MnP-type NiSi (2 -3 5)/(-1 0 -1) asymmetric 104° grain boundary doped with interstitial carbon, site at rank 3 of 147 in descending stability according to a machine-learned interatomic potential, solute atoms per area 0.79 nm⁻² by RPBE (remark: not checked against measurements; may depend on the cell's size) → segregation energy relative to the most stable site in bulk NiSi (negative if bound) -1.41 eV